Calculated properties

Calculations on an O atom (bonded to 1 In, 1 Ga and 1 Zn; 2.86 Å from the defect) at an O vacancy (charge +2; the missing O was bonded to 2 Ga and 1 Zn; nearest metals Ga at 1.8 Å, Zn at 2.0 Å, Ga at 2.1 Å, Ga at 3.3 Å and Ga at 3.7 Å) in amorphous InGaZnO4 of low density (5.53 g/cm³) with HSE06 on r2SCAN geometries (remark: such values missed their lab check; a learned potential made the glass) yield a ¹⁷O quadrupolar coupling constant C_Q of 4.53 MHz.